| Formula | Space group | System | Functional | QTAIM atomic charge q(Mn) [e] | Minimum Mn-Mn distance [Å] | Vertical position of Mn with respect to the outermost host atom (positive outward) [Å] | Mn magnetic moment [μ_B] |
|---|---|---|---|---|---|---|---|
| Cu | Fm-3m, #225 | (111) cleavage with Mn replacing Cu atoms at the fracture plane, Γ_Mn = 9.04 nm⁻² (1 per 2 primitive 2D cells), cell charge q = 0, cut between atomic planes spaced by 2.06 Å, post-cleavage state with Mn on the geometry-optimized surface | r2SCAN | 0.46 | 2.527 | 0.21 | 3.81 |